DFT results

r2SCAN on HSE06 geometries predicts that a complex of a Si-on-Hf antisite and a Si-on-Hf antisite (SiHf–SiHf) in HfSiO₄ (hafnium orthosilicate) (space group I4₁/amd, no. 141) (charge +2, spin 1, about C1 symmetry, nucleus: O with 1 Si at 1.59 Å and 1 Hf at 2.08 Å, 3.07 Å from the atom with the most spin) (remark: in a test radical the isotropic part was over 25% off the all-electron value) has a ¹⁷O Fermi contact term of -14.5 MHz and a ¹⁷O anisotropic hfi parameter (A∥ − a)/2 of -2.50 MHz.
PBEsol on HSE06 geometries gives a complex of a La atom occupying a Hf lattice site and a Sc atom occupying a Hf lattice site (LaHf–ScHf) in monoclinic hafnia (charge -1, spin 1/2, about C1 symmetry, nucleus: O with 1 O at 2.11 Å, 3 Hf at 2.16 to 2.18 Å and 1 Sc at 2.63 Å, 2.11 Å from the atom with the most spin) (remark: this charge is never the stable one) a ¹⁷O Fermi contact term of -57.1 MHz, a ¹⁷O anisotropic hfi parameter (A∥ − a)/2 of -65.5 MHz, an electric quadrupole interaction constant eQV_zz/h of O-17 of -5.70 MHz and a spin density integrated over the atom's Voronoi cell of 0.414 electrons.
PBEsol on HSE06 geometries predicts that a complex of a Mg atom occupying a Zr lattice site and a vacancy on the O sublattice (MgZr–VO) in monoclinic zirconium dioxide (space group P2₁/c, no. 14) (charge -1, spin 1/2, on the O site with 3 Zr at a mean 2.09 Å, about C1 symmetry, nucleus: O with 3 Zr at 2.09 to 2.24 Å and 1 Mg at 2.36 Å, 4.46 Å from the atom with the most spin) has a ¹⁷O Fermi contact term of -8.16 MHz, a ¹⁷O anisotropic hfi parameter (A∥ − a)/2 of -3.72 MHz, an electric quadrupole interaction constant eQV_zz/h of O-17 of 1.22 MHz and a spin density integrated over the atom's Voronoi cell of 0.047 electrons.
PBEsol on HSE06 geometries gives a complex of a Zn atom occupying an Al lattice site and Cu in an interstitial position (Zn_Al–Cuᵢ) in sapphire (aluminum oxide) (charge +1, spin 1/2, about C1 symmetry, nucleus: O with 3 Al at 1.85 to 2.03 Å, 1 Cu at 1.96 Å and 1 Zn at 2.13 Å, 1.96 Å from the atom with the most spin) a ¹⁷O Fermi contact term of -29.6 MHz, a ¹⁷O anisotropic hfi parameter (A∥ − a)/2 of -17.4 MHz and a spin density integrated over the atom's Voronoi cell of 0.099 electrons.
r2SCAN on HSE06 geometries predicts that a Cr atom occupying a Hf lattice site (CrHf) in HfZrO₄ (HZO) (space group Pc, no. 7) (polar orthorhombic phase, Hf and Zr in alternate (001) planes, charge 0, spin 1, about C1 symmetry, nucleus: O with 1 Cr at 1.87 Å and 2 Zr at 2.08 to 2.21 Å, 1.87 Å from the atom with the most spin) (remark: in a test radical the isotropic part was over 25% off the all-electron value) has a ¹⁷O Fermi contact term of 2.05 MHz and a ¹⁷O anisotropic hfi parameter (A∥ − a)/2 of -4.11 MHz.
DD-PBE0 on HSE06 geometries predicts that B on Mg's site next to Ti on Mg's site in MgO (space group Fm-3m) (charge +1, spin 1, about C1 symmetry, nucleus: O with 5 Mg at 2.05 to 2.13 Å and 1 Ti at 2.20 Å, 2.2 Å from the atom with the most spin) has a ¹⁷O Fermi contact term of 0.96 MHz, a ¹⁷O anisotropic hfi parameter (A∥ − a)/2 of 1.32 MHz, an electric quadrupole interaction constant eQV_zz/h of O-17 of -0.39 MHz and a spin density integrated over the atom's Voronoi cell of 0.045 electrons.